DFT results

Compound & Case & Method & Remark & Bond dissociation energy D_0 [eV] \\
\hline
N–H bond in gas-phase NH & - & r²SCAN-D4//ωB97X-D3(BJ) & not checked against measurements & 3.43 \\
gas-phase dissociation RhCp(CO)(NMe3) → Rh(CO)(NMe3) + Cp & - & ωB97M-V//ωB97X-D3(BJ) & not checked against measurements & 2.97 \\
gas-phase dissociation BMe2(OEt) → BMe(OEt) + CH3 & - & B2GP-PLYP-D3(BJ)//ωB97X-D3(BJ) & not checked against measurements & 4.26 \\
removal of NH$_{2}$ from gaseous WCl$_{2}$(NH$_{2}$) to leave WCl$_{2}$ & - & PBE0-D3(BJ)//ωB97X-D3(BJ) & not checked against measurements; a ground state's spin is unsure & 4.23 \\
O atom loss from gaseous MoOCl(OH) to form MoCl(OH) & - & PBE0-D3(BJ)//ωB97X-D3(BJ) & not checked against measurements & 6.49 \\
Br atom loss from gaseous FeBr$_{2}$(CO)$_{2}$ to form FeBr(CO)$_{2}$ & - & B2GP-PLYP-D3(BJ)//ωB97X-D3(BJ) & not checked against measurements; a ground state's spin is unsure; spin-contaminated & 2.75 \\
removal of CH$_{3}$ from gaseous C$_{3}$H$_{8}$ to leave C$_{2}$H$_{5}$ & parent molecule: propane & B2GP-PLYP-D3(BJ)//ωB97X-D3(BJ) & not checked against measurements & 3.65 \\
the gas-phase dissociation Ru(OMe)2 → Ru(OMe) + OCH3 & - & ωB97M-V//ωB97X-D3(BJ) & not checked against measurements & 3.30 \\
the gas-phase dissociation TaHCl2 → TaHCl + Cl & - & CCSD(T)//ωB97X-D3(BJ) & not checked against measurements; a ground state's spin is unsure & 5.27 \\
gas-phase dissociation MeNO2 → CH2NO2 + H & parent molecule: nitromethane & r²SCAN-D4//ωB97X-D3(BJ) & not checked against measurements & 4.04 \\
reaction SnH(OH)2(g) → Sn(OH)2(g) + H(g) & - & PBE0-D3(BJ)//ωB97X-D3(BJ) & not checked against measurements & 0.92 \\
F atom loss from gaseous SiF$_{3}$(SH) to form SiF$_{2}$(SH) & - & B2GP-PLYP-D3(BJ)//ωB97X-D3(BJ) & not checked against measurements & 6.79 \\
gas-phase dissociation GeMe(NH2)3 → Ge(NH2)3 + CH3 & - & B2GP-PLYP-D3(BJ)//ωB97X-D3(BJ) & not checked against measurements & 3.30 \\
gas-phase dissociation ZnCl(OiPr) → Zn(OiPr) + Cl & - & B2GP-PLYP-D3(BJ)//ωB97X-D3(BJ) & not checked against measurements & 4.41 \\
F atom loss from gaseous TeO$_{2}$F to form TeO$_{2}$ & - & CCSD(T)//ωB97X-D3(BJ) & not checked against measurements & 2.33 \\
the gas-phase dissociation CHF2I → CF2I + H & - & ωB97M-V//ωB97X-D3(BJ) & not checked against measurements & 4.17 \\
gas-phase dissociation Ti(C5Me5)(OMe)2 → Ti(OMe)2 + C5Me5 & - & r²SCAN-D4//ωB97X-D3(BJ) & not checked against measurements & 3.79 \\
the gas-phase dissociation AlCl2(hfac) → AlCl(hfac) + Cl & hfac: hexafluoroacetylacetonato & ωB97M-V//ωB97X-D3(BJ) & not checked against measurements & 4.51 \\
the gas-phase dissociation InMe2(OtBu) → InMe2 + OtBu & - & r²SCAN-D4//ωB97X-D3(BJ) & not checked against measurements & 3.26 \\
the gas-phase dissociation GeCl3(OMe) → GeCl2(OMe) + Cl & - & r²SCAN-D4//ωB97X-D3(BJ) & not checked against measurements & 3.78 \\
H atom loss from gaseous H$_{2}$CS to form HCS & - & ωB97M-V//ωB97X-D3(BJ) & not checked against measurements & 3.92 \\
reaction C$_{2}$F$_{2}$(g) → 2 CF(g) & parent molecule: difluoroacetylene & CCSD(T)//ωB97X-D3(BJ) & not checked against measurements & 4.85 \\
the gas-phase dissociation RuCl2(CO) → RuCl(CO) + Cl & - & B2GP-PLYP-D3(BJ)//ωB97X-D3(BJ) & not checked against measurements; a ground state's spin is unsure & 3.34 \\
gas-phase dissociation Ni(NMe2)2 → Ni(NMe2) + NMe2 & - & B2GP-PLYP-D3(BJ)//ωB97X-D3(BJ) & not checked against measurements; a ground state's spin is unsure; spin-contaminated; an electronic state is unsure & 3.30 \\